compound & space group & system & method & result \\
\hline
monoclinic Bi$_4$Sb$_2$Te$_9$ & C2/m, #12 & +1.5% biaxial strain in the (001) plane & PBE+D3(BJ) & longest distance from Bi to its first shell of neighbours 3.257 Å; strain normal to the (001) plane -1.662 % \\
rhombohedral Hf$_2$Zr$_3$O$_{10}$ & R$\bar{3}$m, #166 & -1.5% biaxial strain in the (11-20) plane & SevenNet-l3i5+D3(BJ) (machine-learned potential) & volume 10.8 Å³/atom \\
monoclinic Ni$_4$GeSi$_3$ & Pm, #6 & - & PET-OMat-S (machine-learned potential) & shear modulus (Hill average) 59.03 GPa; Young's modulus (Hill average) 157.2 GPa \\
trigonal Ge$_2$SbInS$_5$ & P3m1, #156 & - & rVV10 & volume 22.7 Å³/atom \\
Ga2AlN3 & Cmc21 & -2.4% biaxial strain in the (001) plane, other dimensions held & GGA-PBEsol & hole mass (harmonic mean over directions) 0.618 m_e; energy relative to the unstrained cell 20.77 meV/atom; mean in-plane stress, positive in tension -12.98 GPa \\
LiKTa2O6 & R3 & - & GGA-PBE & calculated smallest direct gap 2.712 eV \\
LaTe$_3$ & - & nanosheet & GGA-PBEsol & density of states within about 0.2 eV of the Fermi level 0.490 states/eV per atom \\
TiNbAl6 & Cmmm & -0.5% uniaxial strain along [100] & LDA (VWN) & calculated band gap 0.00 eV \\